Simulation summary

[r2SCAN+rVV10] C₃H₆MnN₄O₄ (Pca2₁): effective mass of holes in the b direction = 48 m₀
[r2SCAN meta-GGA] InCu₆O₈ (Fm3̄m): ε2^inter(0.5 eV) = 8.8, ε2^inter(0.75 eV) = 6.3, ε2^inter(1 eV) = 8.7, ε2^inter(1.25 eV) = 7.6, ε2^inter(1.5 eV) = 5.8, ε2^inter(2 eV) = 2.5
[r2SCAN meta-GGA] Zn₅Nd (P6/mmm): shortest Zn–Zn distance = 2.59 Å, nearest-neighbour Nd–Zn distance = 3.09 Å
[r2SCAN+rVV10] C₁₂H₁₄BiBr₅N₂ (P2₁): EFG tensor eigenvalue Vzz for Bi = 26.2 ×10²¹ V/m², asymmetry parameter η of the Bi EFG tensor = 0.25, absolute value of the nuclear quadrupole coupling constant of bismuth = 267 MHz, highest zero-field quadrupole resonance frequency of the Bi nuclei = 44.3 MHz
[r2SCAN meta-GGA] Zn₈CuIr₂ (Immm): nearest-neighbour Cu–Zn distance = 2.51 Å, shortest Zn–Zn distance = 2.51 Å, nearest-neighbour Ir–Zn distance = 2.55 Å
[r2SCAN meta-GGA] Au₂Pt₂Sr₃Ge₄ (Immm): plasma energy ħω_p = 3.87 eV, Fermi-surface rms average of vF = 5.26 ×10⁵ m/s, ρλ = 18.4 ×10⁻¹⁶ Ω m², minimum plasma frequency = 1.96 eV, largest principal value of ωp = 4.60 eV, ρ0λ along the best axis = 13.0 ×10⁻¹⁶ Ω m²
[r2SCAN meta-GGA] GaAu₂La (P6₃/mmc): DOS(EF) (with SOC) = 0.52 per eV per atom
[r2SCAN meta-GGA] Zn₄Ag₈Y (I4/mmm): ε2^inter(0.5 eV) = 91, ε2^inter(0.75 eV) = 71, ε2^inter(1 eV) = 49, ε2^inter(1.25 eV) = 34, ε2^inter(1.5 eV) = 18, ε2^inter(2 eV) = 10
[r2SCAN meta-GGA] Sr3Au2In7 (R-3m): V/N = 26.7 Å³/atom
[r2SCAN+rVV10] SbF3 (Pnma): mean Bader atomic volume of antimony = 17.2 Å3, mean Bader atomic volume of fluorine = 14.6 Å3
[r2SCAN shifted to the HSE06 gap] RuBa₂F₈ (C2/m): energy at which direct absorption first reaches 1 per micrometre = 4.16 eV, calculated blueshift of the absorption onset from the bandgap = 1.31 eV, energy at which direct absorption first reaches 10 per micrometre = 6.47 eV, α at 589 nm (direct transitions only) = 0.00 per μm, ideal solar cell efficiency for a 0.5 μm thick absorber with direct absorption only = 0.1 %
[r2SCAN meta-GGA] LiClO₄·H₂O (C2/c): EFG tensor eigenvalue Vzz for Cl = -0.75 ×10²¹ V/m², asymmetry parameter η of the Cl EFG tensor = 0.25, absolute value of the nuclear quadrupole coupling constant of chlorine = 1.48 MHz, highest zero-field quadrupole resonance frequency of the Cl nuclei = 0.746 MHz
[r2SCAN meta-GGA] Zn₃Co₂Ti₃ (P6̄2m): Ti 3d partial density of states at the Fermi level per eV per Ti atom = 0.84, Co 3d partial density of states at the Fermi level per eV per Co atom = 0.30, Zn 3d partial density of states at the Fermi level per eV per Zn atom = 0.014
[r2SCAN meta-GGA] Sc6Fe2Au (Immm): shear elastic modulus = 33.1 GPa, Young's modulus = 86.5 GPa, Poisson's coefficient ν = 0.31, mass density = 5.34 g/cm3, bulk modulus (K) = 74.7 GPa, AU = 0.25
[r2SCAN meta-GGA] CoCaN₃ (Pmma): Ca 3d partial density of states at the Fermi level per eV per Ca atom = 0.13, Co 3d partial density of states at the Fermi level per eV per Co atom = 0.53, N 2p partial density of states at the Fermi level per eV per N atom = 0.20
[HSE06 hybrid DFT] TlSrHoCl6 (P-31c) (remark: 4f levels left out): calculated minimum direct band gap = 5.45 eV, calculated band gap including spin-orbit coupling = 5.14 eV, calculated minimum direct band gap with spin-orbit coupling = 5.14 eV
[r2SCAN+U] NiCuK₂F₆ (P4/mmm): calculated energy gap for the semiconducting spin direction = 2.99 eV
[r2SCAN+U] WBaF₇ (P2₁/m): electron m* at 12° relative to [101̄] = 4.8 m₀, electron m* (∥ b) = 8.2 m₀, electron effective mass m* along a direction tilted 23° from the reciprocal axis a* = 14 m₀
[r2SCAN meta-GGA] Sn₄Zn₃CuBa₂ (P4̄m2): V/N = 25.0 Å³/atom
[r2SCAN+U+rVV10 shifted to the HSE06 gap] Rb2LiCrCl6 (P-3m1): no(589 nm) = 1.79, nc(589 nm) = 1.80
[HSE06 hybrid DFT] MgCuYSe₃ (Cmcm): calculated minimum direct band gap = 1.95 eV, calculated band gap including spin-orbit coupling = 1.83 eV
[r2SCAN+rVV10] GeAsSe (Pnna): incompressibility = 28 GPa
[r2SCAN meta-GGA] RhMgCa₂O₆ (P2₁/c): elastic constant C11 = 231 GPa, elastic constant C12 = 109 GPa, elastic constant C13 = 92.2 GPa, elastic constant C22 = 232 GPa, elastic constant C23 = 89.8 GPa, elastic constant C33 = 259 GPa
[r2SCAN+rVV10] SrLaSe2 (R-3m): absolute value of the nuclear quadrupole coupling constant of lanthanum = 1.38 MHz, highest zero-field quadrupole resonance frequency of the La nuclei = 0.295 MHz, EFG tensor eigenvalue Vzz for Se = 0.15 ×10²¹ V/m², asymmetry parameter η of the Se EFG tensor = 0.00